First-principles data

Task: estimate the DFT-r2SCAN result for interstitial H near the interface of amorphous Al2O3 on β-Ga2O3(-201) (within amorphous Al2O3, 5.3 Å off interface 1, attached to 1 O in charge state q = +1, to 2 Al in charge state q = -1) (remark: one site in one model; one charge is only metastable; the same calculation in HSE06 missed its lab check).
Answer: defect transition energy (+1/0) measured upward from the top of the β-Ga2O3 valence band 5.51 eV and defect transition energy (+1/-1) measured upward from the top of the β-Ga2O3 valence band 3.59 eV